Simulation summary

Task: estimate the DD-PBE0 on HSE06 geometries result for Ta at a substitutional site in silicon-I (charge 0, spin 1/2, about D2d symmetry, nucleus: Si with 4 Si at 2.35 to 2.36 Å, 5.98 Å from the atom with the most spin, mean of 8 alike) (remark: the isotropic part lacks core polarization).
Answer: ²⁹Si isotropic hf coupling (A_xx + A_yy + A_zz)/3 -0.86 MHz and A_dip(²⁹Si) (A∥ = A_iso + 2A_dip) -0.35 MHz

Q: What does ωB97M-V//r2SCAN+rVV10 give for the reaction C3H9OSi* + H2 → C3H10OSi + H* at a full inhibitor layer of chlorotrimethylsilane (bound by SiMe3Cl + H* → SiC3H9* + HCl; 2.7 per nm²) on a-Al2O3 (7.2 OH/nm²) (1.11 nm² supercell) (remark: r2SCAN+rVV10 missed its lab check on layers' densities and losses; one patch of a glass that a learned potential made; other bonds change too; the slab has a lower form)?
A: The reaction energy from the separated reactants to the adsorbed products is 0.94 eV, the reaction energy including product desorption, relative to the separated reactants is 2.32 eV and the energy of desorption of the volatile product is 1.38 eV.